First-principles data

single HF molecule on freestanding graphene with a pore formed by removing one six-carbon ring and capping each of the 6 edge atoms with one H, at the bottom of the physisorption potential well by r²SCAN+rVV10 → minimum F(molecule)–H(membrane) separation 2.53 angstrom, F-H bond length in the molecule 0.936 Å, largest sheet-atom displacement 0.41 angstrom, net spin moment 0.00 μ_B